Calculated properties

- rhombohedral bismuth(III) sulfide (#166), Sb_S (3-fold site), 4.76% Sb doping: rev-vdW-DF2 total spin magnetic moment of the cell 0.925 Bohr magnetons, largest atomic spin magnetic moment 0.117 Bohr magnetons
- orthorhombic GeSiO4 (#20), Ga_Ge, 1 in every 4 substituted: LDA total spin magnetic moment of the cell 1 Bohr magnetons, largest atomic spin magnetic moment 0.179 Bohr magnetons